DFT results

Calculations on W(CO)6 adsorbed on clean TiN(100) surface (1.16 nm² cell) with r²SCAN+rVV10 yield a difference in cell dipole moment, after minus before adsorption (positive if its positive end points outward) of -0.71 e Å, a ΔWF upon adsorption of 1.07 eV, a ΔZPE for adsorption of -0.01 eV and an entropy of adsorption in the harmonic approximation at 250 °C and 1 bar of -221 J/(mol K).
Calculations on H2 adsorbed on amorphous Ta2O5 with an OH density of 4.7 per nm², holding the product of O-H* + MoO2Cl2 → O-MoO2Cl* + HCl (1.27 nm² cell) with r²SCAN+rVV10 (remark: one patch of a glass that a learned potential made; the precursor's own reaction is doubtful; the reference surface relaxed to a lower form; the slab has a lower form) yield a difference in cell dipole moment, after minus before adsorption (positive if its positive end points outward) of -0.01 e Å, a ΔZPE for adsorption of 0.07 eV and an entropy of adsorption in the harmonic approximation at 250 °C and 1 bar of -76 J/(mol K).